## antipolar orthorhombic Pbca ZrO2 with a praseodymium cation fraction of 12.5% and a compensating oxygen-vacancy concentration of 3.12% of O sites, stress-free, one quasi-random Zr28Pr4O62 cell
r2SCAN+rVV10 results
effective coordination of Pr atoms: 7.1
average bond length lav of Pr: 2.397 angstrom
effective coordination of Zr atoms: 6.5
average bond length lav of Zr: 2.144 angstrom
effective coordination of O atoms: 3.3
average bond length lav of O: 2.158 angstrom